Computed values

Crystal & Symmetry & Theory & Result \\
\hline
LaBi2O4Br & P4/mmm & DD-r²SCANH & calculated Eg 2.62 eV \\
VZrCN & I4_1md & DFT-PBEsol & bulk modulus K 266 GPa \\